{"formula": "LaNi", "sg": "Pnma", "xc": "DFT (r2SCAN)", "g(E_F) [per eV per atom]": 0.76}
{"formula": "NbW6Mo", "sg": "Cmmm", "xc": "DFT (r2SCAN)", "g(E_F) [per eV per atom]": 0.39}
{"formula": "LiCeSn2", "sg": "Cmcm", "xc": "DFT (r2SCAN)", "g(E_F) [per eV per atom]": 0.38}
{"formula": "monoclinic sodium cerium thorium telluride (Na₂CeThTe₄)", "sg": "P2/m", "xc": "r2SCAN+rVV10", "g(E_F) [per eV per atom]": 0.69}
{"formula": "hexagonal calcium lanthanum palladium phosphide (CaLaPd₂P₂)", "sg": "P6₃/mmc", "xc": "DFT (r2SCAN)", "g(E_F) [per eV per atom]": 0.23}
{"formula": "trigonal Sn₃P₂Se₆", "sg": "P3̄", "xc": "r2SCAN+rVV10", "g(E_F) [per eV per atom]": 0.011}
{"formula": "orthorhombic SrMgPt₂Ga₄ intermetallic", "sg": "Amm2", "xc": "DFT (r2SCAN)", "g(E_F) [per eV per atom]": 0.31}
{"formula": "orthorhombic Mg₂CuIn₂ intermetallic", "sg": "Ibam", "xc": "DFT (r2SCAN)", "g(E_F) [per eV per atom]": 0.39}
{"formula": "Ce2Ir3Cu", "sg": "R-3m", "xc": "DFT (r2SCAN)", "g(E_F) [per eV per atom]": 1.08}
{"formula": "trigonal calcium lanthanum copper silicide (CaLaCu₂Si₂)", "sg": "P3̄m1", "xc": "DFT (r2SCAN)", "g(E_F) [per eV per atom]": 0.34}
{"formula": "U3Fe2C5", "sg": "I4/mmm", "xc": "DFT (r2SCAN)", "g(E_F) [per eV per atom]": 0.90}
{"formula": "V2CoIr5", "sg": "Pbam", "xc": "DFT (r2SCAN)", "g(E_F) [per eV per atom]": 0.41}
{"formula": "orthorhombic SrCaCuGeSi₂", "sg": "Fmmm", "xc": "DFT (r2SCAN)", "g(E_F) [per eV per atom]": 0.13}
{"formula": "monoclinic La₂Zn₂Ga intermetallic", "sg": "C2/m", "xc": "DFT (r2SCAN)", "g(E_F) [per eV per atom]": 0.70}
{"formula": "tetragonal Ti₃NbMn₂ intermetallic", "sg": "P4/mmm", "xc": "DFT (r2SCAN)", "g(E_F) [per eV per atom]": 0.89}
{"formula": "triclinic HfTiNb₄ intermetallic", "sg": "P1̄", "xc": "DFT (r2SCAN)", "g(E_F) [per eV per atom]": 1.32}